Calculated properties

1. titanium digermanide (P6_222): r2SCAN coefficient of thermal expansion (CTE) in the a direction at 300 K 14.3 ppm/K, thermal expansion coefficient along the b axis at 300 K 14.3 ppm/K, αc(300 K) 9.8 ppm/K
2. Ba3O9Ru2 (R-3c): r2SCAN mean atomic volume 14.4 Å3/atom